- monobromosilane (SiH3Br) (Cmc21): rVV10 (remark: without LO-TO splitting) highest optical phonon frequency at Γ 2225 cm^-1
- Na2Pd3O4 (Immm), ε_[001] = -1%, uniaxial: r2SCAN (remark: without LO-TO splitting) highest optical phonon frequency at Γ 576 cm^-1
- GaAl4P5 (I-4m2): PET-OMAD-S+D3(BJ) (machine-learned potential) (remark: without LO-TO splitting) highest optical phonon frequency at Γ 485 cm^-1
- lanthanum digermanide (LaGe2) (I41/amd), lattice fixed to that of LaSi2: PBEsol (remark: without LO-TO splitting) highest optical phonon frequency at Γ 291 cm^-1